DFT results

Formula & Symmetry & System & Theory & Remark & Result \\
\hline
PoGa$_2$Se$_4$(101) surface & I4/m, tetragonal & d$_{slab}$ = 9.7 Å & HSE & - & average nearest-neighbor distance 2.413 Å; slab thickness d between the centres of the outermost atoms 8.779 Å; minimum nearest-neighbour distance 2.301 Å \\
ordered Sn$_{0.5}$Ge$_{0.25}$Si$_{0.25}$ & I2$_1$2$_1$2$_1$, orthorhombic & - & HSE & - & calculated width of the largest electronic gap close to E$_F$ 0.383 eV; calculated E$_{gap}$ (HOMO-LUMO) 0.383 eV \\
Ta$_3$Nb$_4$Rh(110) surface & P4/mmm, tetragonal & d$_{slab}$ = 6.9 Å & GGA-PBEsol & - & surface energy σ 2.55 J/m^2 \\
Ta$_2$WSe$_4$Te$_2$ & P3m1, trigonal & neutral tellurium monovacancy (site 2 of 2), cell size N$_{atoms}$ = 36 & HSE & doubtful: the cells may differ in a second way, such as a distortion that only some of them made, so their differences needn't come from the stated change & DOS near E$_F$ (about ±0.4 eV) 0.382 states/eV per atom \\